Simulation summary

Within TASK, C on Si's site near the interface of nitrided SiO2 on the polar faces of 4H-SiC (0.7 Å into the 4H-SiC from interface 1, the Si face, (0001), of 4H-SiC against nitrided SiO2, at a site bonded to 3 C + 1 N) (remark: one site in one model; one charge is only metastable; the same calculation in HSE06 missed its lab check) is found to have a +2/+1 trap level above the valence band edge of 4H-SiC of -0.61 eV.